DFT results

PBEsol+SOC gives tetragonal V₅Ga₂Si (I4/mcm, #140) a DOS within ~0.4 eV of EF of 0.631 states/eV per atom.
r2SCAN predicts that Zn substituting for Ni in Heusler LiNi₂Ge (Fm3̄m, #225) (1 out of 16) has a DOS within ~0.4 eV of EF of 0.542 states/eV per atom.
PBEsol gives a neutral vacancy on the O sublattice in rhombohedral LaCoO₃ (lanthanum cobaltite) (R3̄c, #167) (pure-element reservoirs, 40-atom supercell) (remark: doubtful) a defect formation energy of 3.19 eV.
LDA gives neutral vanadium on the Mg site (site 2 of 3) in tetragonal CaMg₆VO₈ (P4/mmm, #123) (pure-element reservoirs, 32-atom supercell) (remark: doubtful: it includes the strain energy of another functional's geometry) a defect formation energy of 2.46 eV.